Simulation summary

compound & symmetry & system & method & remark & result \\
\hline
4H-silicon carbide & - & Ca-on-C substitution (CaC), 4H polytype, hexagonal (h) C site, charge -1, 1 unpaired electron, Ca relaxed off the site & r2SCAN & its structure depends on the supercell's size & shortest Ca–C distance among the neighbors of Ca and of its initial site 2.40 angstrom; length of each of the 2 shortest Ca–Si contacts, counting neighbors of Ca and of its unrelaxed position 2.47 angstrom; calcium–carbon separation (2nd closest C atom neighbouring Ca or its initial position) 2.49 angstrom; calcium–silicon separation (3rd closest Si atom neighbouring Ca or its initial position) 2.57 angstrom; 4th shortest Ca···Si contact distance among Si atoms adjacent to Ca or to its initial position 2.67 angstrom \\
the Σ3 (11 11 -1)/(115)[1-10] asymmetric tilt grain boundary in fcc Ir & - & - & r2SCAN & not checked against measurements & separation work with plain, relaxed crystal surfaces as the final state 5.13 J/m^2; perfect-crystal cleavage energy for the planes of the boundary 6.31 J/m^2 \\
isolated neutral Cu–Ba diatomic system & - & lowest electronic state found, relative to the separated-atom limit & scalar-relativistic LDA & not checked against measurements & pair potential V(r) at r = 2.2 Å -1.391 eV; pair potential V(r) at r = 2.4 Å -2.039 eV \\
electron-induced ion-pair dissociation of gaseous RhCl(CO)2 into CO⁺ and RhCl(CO)⁻ & - & - & CCSD(T)//ωB97X-D3(BJ) & not checked against measurements & thermodynamic energy threshold E_thr at 0 K 13.01 eV \\
gallium(III) nitride & P6_3mc, hexagonal & Mg on Ga's site at the I2 stacking fault on (0001), q = -1 & PBEsol on r²SCAN geometries & not checked against measurements & dopant segregation energy at the site closest to the fault plane, taken from the side of the polar fault with the lower dopant energy, negative values meaning segregation is favored 0.140 eV; dopant segregation energy at the most favorable site near the fault, taken from the side of the polar fault with the lower dopant energy, negative values meaning segregation is favored 0.059 eV \\
the gas-phase ion-pair formation e⁻ + ZrClBr2 → ZrBr2⁺ + Cl⁻ + e⁻ & - & - & ωB97M-V//ωB97X-D3(BJ) & not checked against measurements & thermodynamic energy threshold E_thr at 0 K 8.80 eV \\
ferroelectric lithium tantalate & - & interstitial Mo (Mo_i) & r2SCAN & - & nearest-neighbour Mo–O distance, charge state 0 2.16 angstrom \\
near-interface dangling-bond defect on a Si atom bonded to two other Si atoms and one O, in La-doped HfO2/SiO2 on (001) silicon & - & 0.5 Å into the Si from interface 1, the upper (001) face of Si against SiO2, total charge 0, reaction: Si• + H2 → Si-H + H & HISS & one path at one site in one model; the released atom ends up bonded, not free; may include a change elsewhere in the stack; the same calculation in HSE06 missed its lab check & relative energy of the initial state (zero: separated neutral dangling bond and H2 gas molecule) 0.00 eV; transition-state energy relative to the isolated neutral dangling bond and gas-phase H2 0.92 eV; total-energy change from separated reactants to separated products 0.82 eV \\